Calculated properties

## Ba₂Sb₂S₅ in Ima2
r2SCAN+rVV10 results
energy separation between the two highest valence bands: 0.77 eV

## ZnSn2F6 in P21/c
DFT (r2SCAN) results
energy separation between the two highest valence bands: 0.00 eV

## C₁₃H₁₂N₄O₇ in P1̄
r2SCAN+rVV10 results
energy separation between the two highest valence bands: 0.00 eV

## SnSrO₃ in R3̄c
DFT (r2SCAN) results
energy separation between the two highest valence bands: 0.34 eV